DFT results

With GGA-PBEsol, we obtain for the (100) surface of AsCuSiZr (P4/nmm) (film thickness 9.1 Å) an average DOS within approximately ±0.2 eV of the Fermi level of 0.403 states/eV per atom.
With WC, we obtain for a (001)-oriented slab of Si₂Ti (~7 Å thick, outermost Si replaced by Al) an average DOS within approximately ±0.2 eV of the Fermi level of 0.851 states/eV per atom.
With PBE+D3(BJ), we obtain for a two-dimensional (2D) nanosheet of 1T-Se₂Ti (P-3m1) (layer count 4) an average DOS within approximately ±0.2 eV of the Fermi level of 0.303 states/eV per atom.
With DFT-LDA, we obtain for a (001) film of NiCu (about 8 Å thick ({311} on the underlying cubic axes), with Ag for the outermost Cu) an average DOS within approximately ±0.2 eV of the Fermi level of 1.073 states/eV per atom, a spin polarization ratio near the Fermi energy of -39.93 % and a maximum atom-resolved spin moment of 0.281 μB.
Calculations on the (100) surface of Fe₂GaPrSb (I4mm) (film thickness 4.1 Å) with DFT-LDA (remark: doubtful) yield an average DOS within approximately ±0.2 eV of the Fermi level of 1.325 states/eV per atom.
With GGA-PBE, we obtain for the (110) surface of NTi (film thickness 4.5 Å) an average DOS within approximately ±0.2 eV of the Fermi level of 0.525 states/eV per atom.
Calculations on the (10-10) surface of BaS₃Ta (P6₃/mmc) (film thickness 17.6 Å) with r²SCAN yield an average DOS within approximately ±0.2 eV of the Fermi level of 0.245 states/eV per atom.
With GGA-PBE, we obtain for the (100) surface of CaMg (Cmmm) (film thickness 7.8 Å) an average DOS within approximately ±0.2 eV of the Fermi level of 0.958 states/eV per atom.